Computed values

Formula & Case & Functional & Remark & Result \\
\hline
bare TiN(100) surface & reaction C5H13O2Si* + H2O → C5H14O3Si + H* at a full inhibitor layer of trimethoxy(propyl)silane (bound by Si(nPr)(OMe)3 → SiC5H13O2* + CH3O*; 1.7 per nm²), 1.78 nm² periodic slab model & RPBE//r²SCAN+rVV10 & r2SCAN+rVV10 missed its lab check on layers' densities and losses; its electronic state is in doubt; other bonds change too & reaction energy (from the separated reactants to the adsorbed products) -0.16 eV; desorption energy of the gaseous product -1.32 eV \\
clean (0001) surface of ruthenium & bis(ethylcyclopentadienyl)ruthenium adsorbed on a full inhibitor layer of benzoic acid (bound by PhCOOH → C7H5O2* + ½ H2; 1.9 per nm²), less one molecule per cell,, 1.57 nm² periodic slab model & optB88-vdW//r²SCAN+rVV10 & not checked against measurements; the inhibitors move aside, over an unknown barrier & molecular adsorption energy (negative if bound) -2.17 eV \\
clean (110) surface of tungsten & reaction HfCl4 → HfCl3* + Cl* at a full inhibitor layer of (3-aminopropyl)triethoxysilane (bound by APTES → SiC7H18NO2* + C2H5O*; 1.3 per nm²), supercell area 1.48 nm², p$_{gas}$ = 10 Pa & transition-state theory on rev-vdW-DF2//r²SCAN+rVV10 & not checked against measurements; from a constrained structure, not a true saddle; the inhibitors move aside, over an unknown barrier; the reference layer relaxed to a lower form; the top may be a constrained point on the way into the layer; with estimated vibrations & Arrhenius activation energy of the reaction from the adsorbed state (250 °C) 0.62 eV; log10 of the rate constant of the reaction from the adsorbed state in s⁻¹ (250 °C) 5.6; log10 of the reverse rate constant in s⁻¹ (250 °C) -0.7; log10 of the forward rate per site in s⁻¹, ignoring the reverse reaction (250 °C) -3.5 \\
amorphous SiO$_{2}$ surface with an OH density of 4.1 nm⁻² & tricarbonyl(trimethylenemethane)ruthenium adsorbed on a full inhibitor layer of (dimethylamino)dimethyl(3,3,3-trifluoropropyl)silane (bound by SiMe2(C2H4CF3)(NMe2) + H* → SiC5H10F3* + C2H7N; 2.1 per nm²), less one molecule per cell,, supercell area 1.45 nm², p$_{gas}$ = 10 Pa & transition-state theory on rev-vdW-DF2//r²SCAN+rVV10 & not checked against measurements; one patch of a glass that a learned potential made; the slab has a lower form; with estimated vibrations & log10 of the equilibrium fractional coverage by the intact molecule, ignoring reactions (250 °C) -8.7 \\
clean (111) surface of copper & reaction HfCl4 → HfCl3* + Cl* at a full inhibitor layer of thiophene (bound by thiophene → C4H3S* + ½ H2; 4.7 per nm²), less one molecule per cell,, supercell area 1.48 nm², p$_{gas}$ = 10 Pa & transition-state theory on r²SCAN+rVV10 & not checked against measurements; an unconfirmed saddle; the inhibitors move aside, over an unknown barrier; with estimated vibrations & Arrhenius activation energy of the reaction from the adsorbed state (250 °C) 0.23 eV; log10 of the prefactor of the reaction from the adsorbed state in s⁻¹ (250 °C) 13.1; log10 of the rate constant of the reaction from the adsorbed state in s⁻¹ (250 °C) 10.9; log10 of the reverse rate constant in s⁻¹ (250 °C) 11.7; log10 of the forward rate per site in s⁻¹, ignoring the reverse reaction (250 °C) 3.4 \\
hydroxylated monoclinic HfO$_{2}$($\bar{1}$11) surface with 2.3 terminal and 2.3 bridging OH groups per nm² & reaction O-H* + Ru(tmm)(CO)3 → O-Ru(CO)3(tmm·H)* (Ru(tmm)(CO)3 = tricarbonyl(trimethylenemethane)ruthenium), 1.31 nm² periodic slab model & rev-vdW-DF2//r²SCAN+rVV10 & not checked against measurements; includes a surface proton's move; the reference surface relaxed to a lower form; the surface rearranged as it relaxed & reaction energy (from the separated reactants to the adsorbed products) -0.33 eV \\
H-terminated Si(110) (one H per top-layer Si atom) & reaction Si-H* + Hf(MeCp)2Me(OMe) → Si-Hf(MeCp)2Me* + MeOH (Hf(MeCp)2Me(OMe) = methoxo(methyl)bis(methylcyclopentadienyl)hafnium), 1.25 nm² periodic slab model & rev-vdW-DF2//r²SCAN+rVV10 & not checked against measurements & reaction energy (from the separated reactants to the adsorbed products) 1.35 eV; reaction energy (from the separated reactants to the separated products) 1.72 eV; reaction energy (from the separated reactants to the separated products, with the surface annealed) 1.30 eV; desorption energy of the gaseous product 0.37 eV \\
amorphous Al$_{2}$O$_{3}$ surface with an OH density of 7.2 nm⁻² & reaction O-H* + MoO2(acac)2 → O-MoO2(acac)* + Hacac (MoO2(acac)2 = bis(acetylacetonato)dioxomolybdenum) at a full inhibitor layer of acetylacetone (enol) (bound by Hacac + OH* → C5H7O2* + H2O; 3.6 per nm²), less one molecule per cell,, 1.11 nm² periodic slab model & HSE06-D3(BJ)//r²SCAN+rVV10 & not checked against measurements; one patch of a glass that a learned potential made; the inhibitors move aside, over an unknown barrier; the slab has a lower form; the top may be a constrained point on the way into the layer & transition-state energy (relative to the separated reactants) 0.11 eV \\
amorphous Si$_{3}$N$_{4}$ with 4.3 NH$_{2}$ and 4.3 NH per 100 Å² of surface & reaction [C9H21NO3Si]H* + Ru(EtCp)2 → [C9H21NO3Si]Ru(EtCp)* + EtCpH (Ru(EtCp)2 = bis(ethylcyclopentadienyl)ruthenium) at a full inhibitor layer of (3-aminopropyl)triethoxysilane (bound by APTES → SiC9H22NO3* + H*; 1.7 per nm²), less one molecule per cell,, 1.16 nm² periodic slab model & r²SCAN+rVV10 & one patch of a glass that a learned potential made; the slab has a lower form & reacting H-C distance at the transition state 1.26 Å; reacting Ru-N distance at the transition state 2.12 Å; reacting N-H distance at the transition state 1.48 Å; reacting Ru-C distance at the transition state (shortest of 5) 2.16 Å; reacting Ru-C distance at the transition state (longest of 5) 3.24 Å \\
a-MoO$_{3}$ with 4.1 OH/nm² (Mo native oxide model) & bis(ethylcyclopentadienyl)ruthenium adsorbed on a full inhibitor layer of 3-hexyne (bound by hexyne + H* → C6H11*; 2.7 per nm²), less one molecule per cell,, supercell area 1.46 nm², p$_{gas}$ = 10 Pa & transition-state theory on optB88-vdW//r²SCAN+rVV10 & not checked against measurements; one patch of a glass that a learned potential made; with estimated vibrations & log10 of the equilibrium fractional coverage by the intact molecule, ignoring reactions (250 °C) -4.6 \\
Ge(100)-(2×1), with one H on each dimer atom & reaction Ru(tmm)(CO)3 → Ru(tmm)(CO)2* + CO (Ru(tmm)(CO)3 = tricarbonyl(trimethylenemethane)ruthenium), 1.28 nm² cell & optB88-vdW//r²SCAN+rVV10 & not checked against measurements & reaction energy (from the separated reactants to the adsorbed products) 0.25 eV; reaction energy (from the separated reactants to the separated products) 0.39 eV; desorption energy of the gaseous product 0.14 eV \\
amorphous InGaZnO$_{4}$ surface with an OH density of 6.9 nm⁻² & reaction [C6H5N]H* + Ru(EtCp)2 → [C6H5N]Ru(EtCp)* + EtCpH (Ru(EtCp)2 = bis(ethylcyclopentadienyl)ruthenium) at a full inhibitor layer of aniline (bound by aniline + OH* → C6H6N* + H2O; 4.3 per nm²), less one molecule per cell,, 1.16 nm² periodic slab model & optB88-vdW//r²SCAN+rVV10 & not checked against measurements; a higher saddle may lie on the way; one patch of a glass that a learned potential made; the slab has a lower form & transition-state energy (relative to the separated reactants) 2.91 eV \\